compound & symmetry & case & measured & method & result \\
\hline
GaGeTe & R-3m & - & density = 5.46 g/cm³ (rhombohedral, calculated from lattice parameters, X-ray) & r2SCAN+rVV10 & ρ 5.40 g/cm^3; atomisation energy per atom 3.48 eV/atom \\
CsKRh2O4 & P2/m & temperature: 300 & - & Boltzmann equation in PET-MAD (on a structure that the potential relaxed and DFT didn't) & mean LTC at 300 K (phonon Boltzmann equation, machine-learned force field) 13.10 W/m·K; highest principal lattice thermal conductivity at 300 K from the Peierls–Boltzmann equation with a machine-learned force field 20.30 W/m·K; lattice contribution to the thermal conductivity at 300 K, minimized over direction (Boltzmann equation, ML interatomic potential) 5.60 W/m·K; anisotropy factor κ_lat(max)/κ_lat(min) at T = 300 K from the BTE with MLIP force constants 3.63; κL,avg (300 K, isotopically pure, BTE, MLIP) 13.10 W/m·K; phonon ⟨Γ/ω⟩ at 300 K (MLIP, BTE) 1.0 % \\